When IrCr$_3$ [Pm-3n] is calculated with BLYP (remark: in its own antiferromagnetic order), the magnetic moment is 0.00 μB/atom.
We ran DFT-r2SCAN on B2 NiTi [Pm-3m] and found that its magnetic moment is 0.00 μB/atom.